We ran r2SCAN+rVV10 on hexagonal strontium manganite (P63/mmc, No. 194) and found that its net magnetic moment is 0.00 μB per atom.